Simulation summary

When the Si3≡C• center with its central C replaced by N near the polar-face 4H-SiC/SiO2 interface (interface 2 (SiO2 on the carbon face, (000-1), of 4H-SiC), 0.9 Å into the 4H-SiC) is calculated with HISS (remark: one site in one model; shallow levels aren't counted), the stable charge across the gap of 4H-SiC is 0.00 e.